First-principles data

Crystal; System; Method; Remark; Bader charge on that O atom [e]
interstitial O in amorphous In-Zn oxide (In:Zn = 1:1); charge -1, with O bonded to Zn at 2.03 Å, In at 2.23 Å, Zn at 2.31 Å, In at 2.41 Å; r2SCAN meta-GGA; a learned potential made the glass; -0.95